DFT results

We ran HISS on a NH-decorated O vacancy near the interface of amorphous Al₂O₃ on a β-Ga₂O₃(2̄01) substrate (1.1 Å into the amorphous Al2O3 from interface 1) (remark: one site in one model; a metastable level in HSE06; the glass itself may hold the carrier; the passivant doesn't stay bonded at the defect; includes a wider rearrangement of the stack; the same calculation in HSE06 missed its lab check) and found that its (+4/+3) charge transition level above the VBM of β-Ga₂O₃ is 0.74 eV.
When an oxygen vacancy (V_O) in the vicinity of the β-Ga₂O₃(010)/amorphous SiO₂ interface (3.1 Å into the amorphous SiO2 from interface 1, at a site bonded to 2 Si) is calculated with r2SCAN meta-GGA (remark: one site in one model; a metastable level in HSE06; a nearby site is lower; a lower state of another sort isn't counted; the same calculation in HSE06 missed its lab check), the (+2/+1) charge transition level above the VBM of β-Ga₂O₃ is 2.04 eV and the (+1/0) charge transition level above the VBM of β-Ga₂O₃ is 0.38 eV.